Computed values

Compound, Case, Functional, Remark, Isotropic ²⁹Si hyperfine coupling a [MHz], Axial ²⁹Si hyperfine coupling b (A∥ = a + 2b) [MHz]
c-Si, "(Niᵢ–Ga_Si) defect complex, charge 0, spin 1/2, about Cs symmetry, nucleus: Si with 4 Si at 2.36 Å, 5.88 Å from the atom with the most spin, mean of 2 alike", r2SCAN on HSE06 geometries, the isotropic part lacks core polarization, -11.5, -2.61
4H-SiC, "(B_C–Al_Si) defect complex, 4H polytype, charge +1, spin 1/2, on the hexagonal site of Si and the quasi-cubic site of C, about Cs symmetry, nucleus: Si with 3 C at 1.86 to 1.90 Å and 1 B at 1.96 Å, 1.96 Å from the atom with the most spin, mean of 2 alike", PBEsol on HSE06 geometries, this charge is never the stable one; probably depends on the cell's size; the isotropic part lacks core polarization, 0.88, -5.40